Computed values

[HISS] O at an interstitial site in a-InGaZnO₄, at a site where it rests at charge 0 as a peroxide ion, with O bonded to Ga at 1.91 Å, In at 2.13 Å, and O bonded to In at 2.19 Å, In at 2.33 Å (remark: a learned potential made the glass; not checked against measurements, and a related check on crystals missed; one site in one model; includes a lasting rearrangement of the glass): transition level ε(0/2−) measured down from the CBM = 1.39 eV, transition level ε(0/2−) measured from the VBM = 2.06 eV